reaction Rh(acac)(CO)2(g) + 5 O2(g) → Rh(s) + 7 CO2(g) + 7/2 H2(g), acac: acetylacetonate / CCSD(T) with measured sublimation enthalpies / reaction enthalpy at 298 K: -21.89 eV